DFT results

Formula  Symmetry  Functional  G [GPa]  Young's modulus of elasticity [GPa]  Poisson ratio  Crystal density [g/cc]  Inverse volume compressibility [GPa]  Universal elastic anisotropy index  expt.
bismuth tin sulfide (Bi4SnS7)  P21/m  r²SCAN+rVV10  16.5  42.5  0.29  6.42  29.8  1.9  -
O3-NaTiS2  R-3m  r2SCAN  43.3  106  0.22  3.05  63.5  0.45  -
cotunnite-type BaBr2  -  r²SCAN+rVV10  12.3  32.6  0.32  4.90  30.6  0.42  density 4.78 g/cm³ (orthorhombic), bulk modulus 38.6 GPa
Cr2Rh9Cu intermetallic  P4/mmm  r2SCAN  132  335  0.27  11.3  240  0.47  -
C12H22Si2  P21/c  r²SCAN+rVV10  5.2  13.1  0.26  1.10  9.0  1.6  -
Ba7PdAg4 intermetallic  Cm  r2SCAN  7.3  19.2  0.32  4.91  18.2  0.70  -
Sr2Zn7Al intermetallic  P-4m2  r2SCAN  27.7  71.4  0.29  5.45  56.8  0.85  -
YScPt2  P21/m  r2SCAN  37.4  101  0.35  11  106  1.6  -
potassium sodium rhodium fluoride (K2NaRhF6)  Fm-3m  r2SCAN  27.8  70.7  0.27  3.66  52.0  1.0  density 3.57 g/cm³ (elpasolite, powder)
Hf2Ta4C3P3  C2/c  r2SCAN  156  383  0.23  12  231  0.28  -
ZnGeO3  Amm2  r2SCAN  39.3  105  0.33  4.35  87.8  2.4  -
Sc6AgGa5 intermetallic  Cmmm  r2SCAN  38.6  101  0.30  5.31  85.6  3.5  -